In₄BiSb₃ [No. 215] by PET-OMAD-S (machine-learned potential) → transverse speed of sound in a polycrystal 1.812 km/s, elastic Debye temperature 183.3 K
SnGe [No. 156], +0.75% biaxial strain in the (11-20) plane by MACE-MPA-0+D3(BJ) (machine-learned potential) → volume 28 Å³ per atom
Br₃F [No. 36] by PBEsol+D3 → hole mass (harmonic mean over directions) 1.905 m_e
CsKPb2O3 [C2] by r²SCAN → formation energy -1.4 eV per atom
HfTi₂FeOs₂Al₆ [No. 44] by AM05 (remark: doubtful) → hole mass (harmonic mean over directions) 0.656 m_e
Mg₂RhAu₄ [No. 139] by GGA-PBEsol → elastic constant C33 154.8 GPa, elastic constant C44 62.30 GPa, Poisson's ratio (Hill average) 0.312, longitudinal speed of sound in a polycrystal 3.971 km/s, transverse speed of sound in a polycrystal 2.078 km/s, elastic Debye temperature 265.5 K
In3AlSb4 [R3m] by r²SCAN → calculated band gap 0.4 eV
ScPd₅As [No. 123] by SevenNet-l3i5 (machine-learned potential) → lowest optical phonon at the zone centre (negative if imaginary) 90.99 cm⁻¹
ScAl₅N₆ [No. 156], -3% biaxial strain in the (0001) plane by GGA-PBEsol → energy relative to the unstrained cell 25.91 meV/atom, mean in-plane stress, positive in tension -13.02 GPa
CsRbNa₂Ti₂O₆ [No. 38] by GGA-PBEsol → volume 15 Å³ per atom
RbLiZnS2 [C2/c], +3% biaxial strain in the (100) plane by r²SCAN → static dielectric constant 10
CsRbNiO₂ [No. 63] by r2SCAN+rVV10 → magnetic moment 0.4 μB per atom
Cu6SnWSe4S4 [Imm2], +0.8% biaxial strain in the (010) plane by r²SCAN (remark: without LO-TO splitting) → highest zone-center phonon 427 cm⁻¹
Pd₃In [No. 221], +1.6% uniaxial strain along [110] by PBEsol+DMFT → largest lasting moment of a d shell in the paramagnet 0.034 μB, largest instantaneous moment of a d shell 0.680 μB, mass enhancement of the quasiparticles 1.056
Hf₄Al₂CB [No. 164] by GGA-PBEsol → phonon-limited resistivity at 300 K 38 μΩ cm
TiCo₇ [No. 225] by MACE-MPA-0 (machine-learned potential) (remark: without LO-TO splitting) → highest zone-center phonon 272 cm⁻¹